Calculations on C₅H₉Al₃FN₂O₁₂P₃ in P1̄ with r2SCAN+rVV10 yield a nearest neighbours (H–C) of 1.08 Å, a nearest neighbours (N–C) of 1.33 Å, a nearest neighbours (P–O) of 1.51 Å, a nearest neighbours (Al–O) of 1.73 Å and a nearest neighbours (Al–F) of 1.86 Å.

With DFT-r2SCAN, we obtain for Sr2Pd in Pnma a wavelength (dip in reflectance) of 450 nm and a reflectance (dip in reflectance) of 37 %.